First-principles data

When the (0001) facet of Tb2Fe3Al (P6_3/mmc, no. 194) is calculated with r2SCAN meta-GGA, the electron work function is 3.0 eV.

When the (001) facet of ScTa2S6 (C2/m, no. 12) is calculated with r²SCAN+rVV10, the electron work function is 5.4 eV.

When the (01-11) facet of SnTe2 (tin ditelluride) (P-3m1, no. 164) is calculated with r²SCAN+rVV10, the electron work function is 5.2 eV.

When the (331) facet of Sr2Ir (Fm-3m, no. 225) is calculated with r2SCAN meta-GGA, the electron work function is 2.6 eV.

When the (01-15) facet of Nb3Mo4 (R-3m, no. 166) is calculated with r2SCAN meta-GGA, the electron work function is 3.8 eV.

We ran r2SCAN meta-GGA on the (11-20) facet of VFe2Al3 (P-3m1, no. 164) and found that its electron work function is 4.4 eV.

When the (201) surface of HoScNi (Pnma) (no spin) is calculated with r2SCAN meta-GGA, the electron work function is 2.9 eV.

We ran r2SCAN meta-GGA on the (10-10) facet of Zr5RuSb3 (P6_3/mcm, no. 193) and found that its electron work function is 4.0 eV.

We ran r2SCAN meta-GGA on the (30-32) facet of hexagonal Pd2Ge and found that its electron work function is 4.7 eV.

When the (011) facet of RuBe3 (Pmma, no. 51) is calculated with r2SCAN meta-GGA, the electron work function is 4.4 eV.

We ran GGA-PBEsol on the (110) facet of Hf3ZrB4N (Pmmm, no. 47) and found that its electron work function is 3.7 eV.

We ran r2SCAN meta-GGA on the (01-18) facet of Ti3NbC2N2 (R-3m, no. 166) and found that its electron work function is 3.3 eV.

When the (10-10) surface of LiPtGa (P63/mmc) is calculated with r2SCAN meta-GGA, the electron work function is 2.7 eV.

When the (001) facet of BaMgGe (P4/nmm, no. 129) is calculated with r2SCAN meta-GGA, the electron work function is 1.6 eV.

When the (112) facet of CaNiCuP2 (I-4m2, no. 119) (spin-restricted) is calculated with r2SCAN meta-GGA, the electron work function is 3.9 eV.

We ran r2SCAN meta-GGA on the (331) facet of NbW3 (Fm-3m, no. 225) and found that its electron work function is 4.3 eV.

We ran r2SCAN meta-GGA on the (221) surface of NaInPb2 (P4/mmm) and found that its electron work function is 3.5 eV.

We ran r2SCAN meta-GGA on the (10-12) facet of HfTiB4 (P6/mmm, no. 191) and found that its electron work function is 4.4 eV.

We ran r2SCAN meta-GGA on the (010) facet of TaAlSi (Fdd2, no. 43) and found that its electron work function is 3.9 eV.

When the (0001) facet of SrPt2Al (R-3m, no. 166) is calculated with GGA-PBEsol, the electron work function is 1.8 eV.

When the (10-10) facet of ThAu2Sn (P6_3/mmc, no. 194) is calculated with r2SCAN meta-GGA, the electron work function is 4.4 eV.

We ran r2SCAN meta-GGA on the (112) facet of Pd6ZnBi (P4/mmm, no. 123) and found that its electron work function is 4.7 eV.

We ran r2SCAN meta-GGA on the (110) facet of Ti3Ge (Cmcm, no. 63) and found that its electron work function is 3.8 eV.

When the (101) facet of MnP-type tungsten phosphide is calculated with r2SCAN meta-GGA, the electron work function is 4.7 eV.